First-principles data

| compound | case | theory | remark | result |
|---|---|---|---|---|
| α-quartz SiO2 | C(O) defect, q = +2, point group C1 | PBEsol at r²SCAN's lattice | further local modes may be missing | bond length r(C–O) in the defect centre 1.272 Å |
| dissociation of H from adsorbed BH2OC(CH3)(CHC(CH3)(O)), leaving BHOC(CH3)(CHC(CH3)(O))* with H* also adsorbed, at Co(0001) | - | optB88-vdW//rev-vdW-DF2 | not checked against measurements | reaction energy with each species adsorbed separately -0.25 eV |
| amorphous In-Ga-Zn oxide (In:Ga:Zn = 5:1:3) | Zn atom (bonded to 4 O; 3.30 Å from the defect) at an O vacancy (charge +2; the missing O was bonded to 2 In and 2 Zn; nearest metals Zn at 2.3 Å, In at 2.6 Å, Zn at 2.8 Å, In at 2.8 Å and Ga at 3.1 Å) | r2SCAN | not checked against measurements; a learned potential made the glass; includes a lasting rearrangement of the glass; without the cell's charged background, about 0.2 eV higher per unit of positive charge; with the core hole its sign may differ | Zn 1s binding energy shift without final-state effects, relative to the Zn average in the defect-free film 0.06 eV; Zn 1s binding energy shift in the initial-state approximation, relative to the same atom without the defect -0.59 eV |
| gaseous ZnF(acac) | name: (acetylacetonato)fluorozinc | ωB97M-V//ωB97X-D3(BJ) | not checked against measurements | ionisation energy (vertical) 9.27 eV; adiabatic IP 8.81 eV; EA_vert 0.15 eV; adiabatic electron affinity (AEA) 0.50 eV; anion VDE 0.80 eV |
| α-GeSe | As(Ge) defect, growth conditions chosen to minimise the dopant's formation energy, chemical potentials of -0.16 eV (As) and 0 eV (Ge) referenced to the elements | r²SCAN+rVV10 with HSE06 band edges | not checked against measurements | energy of formation for net charge +1 with the electron chemical potential at the VBM 0.32 eV; energy of formation for net charge 0 with the electron chemical potential at the VBM 1.37 eV; energy of formation for net charge -1 with the electron chemical potential at the VBM 2.19 eV; formation energy ΔE_f with the Fermi level at the center of the bandgap 1.00 eV |
| reactant complex of the gas-phase reaction Ru(chd)(CO)2 + SiH(OSiH3)3 → RuH(Si(OSiH3)3)(chd)(CO)2 | singlet; second reactant: a molecular model of a hydride; surface modeled: silica; chd: 1,3-cyclohexadiene | ωB97M-V//ωB97X-D3(BJ) | not checked against measurements | ΔH(298 K) relative to separated reactants -66.6 kJ/mol |
| surface reaction NbI5(ads) + SiI3(ads) → NbI4(ads) + SiI4(ads) on Si-terminated NbSi2(10-12) | - | r²SCAN+rVV10//rev-vdW-DF2 | the same calculation in rev-vdW-DF2 missed its lab check; close to its periodic image, so may depend on the cell's size; further bonds break past the saddle | activation energy E_a (reference: reactants adsorbed separately) 0.57 eV |
| chlorine-passivated Si(100)-2×1 surface with a single Cl on every dimer atom | surface Si atom (bonded to Cl and 2 Si, and to O of the adsorbate; 1.9 Å below the adsorbate-free surface's top heavy atom) beside reacted SO2 (inserted into a surface Si-Si bond), coverage 0.85 × 10¹⁴ cm⁻² | HSE06 ΔSCF on r²SCAN+rVV10 geometries | its lab check passed, but had no case like this; other products may be lower | BE(Si 2p3/2) relative to E_vac of the surface prior to adsorption (single-line experimental calibration) 106.70 eV; Si 2p3/2 CLS relative to the substrate component 1.63 eV |
| wurtzite GaN alloyed with La at 16.7% of the cation sites | (0001) film, -2% biaxial strain, one Ga40La8N48 SQS | r2SCAN | not checked against measurements | longitudinal acoustic velocity along c (open circuit) 6.97 km/s |
| polar orthorhombic (space group No. 29) Hf0.5Zr0.5O2 co-substituted with Y (3.12% of cation sites) and Sc (3.12% of cation sites) plus compensating O-site vacancies (1.56% of O sites) | zero stress, one Hf15Zr15YScO63 SQS supercell, coherent switching path through the t-phase | r²SCAN+rVV10 | - | average displacement of the anions with respect to the cations 0.542 Å; effective charge per anion over the polarisation reversal path -1.96 e |
| the gas-phase reaction BMe2(nPr) → BHMe2 + propene | - | transition-state theory on PBE0-D3(BJ)//ωB97M-V | not checked against measurements; the saddle lies below the separated products | log10 k∞ (s⁻¹) at 200 °C -2.1; log10 k∞ (s⁻¹) at 300 °C 0.4; log10 k∞ (s⁻¹) at 400 °C 2.3 |
| RuF2(CO)2(g) dissociating to RuF2(CO)(g) and CO(g) | - | PBE0-D3(BJ)//ωB97X-D3(BJ) | not checked against measurements; a ground state's spin is unsure | bond dissociation energy (BDE) at 0 K 1.39 eV |
| wurtzite AlN with Gd on 8.33% of the cation sites | stress-free, one quasi-random Al44Gd4N48 cell, single domain | r²SCAN+rVV10 | - | frozen-ion piezoelectric stress coefficient e33 -0.48 C/m²; internal-strain part of the piezoelectric stress constant e33 2.09 C/m²; clamped-ion C33 438 GPa |
| F occupying the oxygen site in amorphous 1:2:1 In-Ga-Zn oxide | O site originally coordinated by two Ga (1.84, 1.87 Å) and one Zn (2.33 Å), Fermi level at the CBM, referenced to ½F2 and ½O2 | DD-PBE0 | a learned potential made the glass; not checked against measurements; one site in one model | formation energy in charge state +1 -0.71 eV |
| a-In–Ga–Zn–O with cation ratio In:Ga:Zn = 5:1:6 | O atom (bonded to 1 In and 3 Zn; to 1 In and 2 Zn without the defect; 3.29 Å from the defect) at interstitial H (charge -1; as H on metal; nearest metals In at 1.9 Å, In at 1.9 Å, In at 2.8 Å, Zn at 3.0 Å and Zn at 3.2 Å) | HSE06 on r²SCAN geometries | such values missed their lab check; a learned potential made the glass; usually not the lowest form at this charge | C_Q(¹⁷O) 4.64 MHz |
| second transition structure along the aqueous reaction pathway for F⁻-mediated Ga–O scission in Ga2O3 modeled as a Ga(OH)F(H2O)-OGa(OH)2(H2O) cluster | 3 further explicit waters, etchant at 1 mol/L, a path on which the metal first binds the new group; at this point: Ga-O breaks | ωB97M-V/SMD//B3LYP-D4 | - | WBI of the Ga–O bond to the leaving group 0.11; net atomic charge of the gallium centre from intrinsic atomic orbitals 1.40 e; partial charge on the leaving oxygen from intrinsic atomic orbital analysis -0.84 e |